Calculated properties

| Compound | Symmetry | System | Method | Remark | Highest phonon wavenumber at q = 0 (without LO–TO splitting) [cm⁻¹] |
|---|---|---|---|---|---|
| gadolinium orthogallate (GdGaO₃) | R3̄c, No. 167 | constrained to the GdAlO₃ lattice | hybrid DFT (HSE06) | without LO-TO splitting | 841 |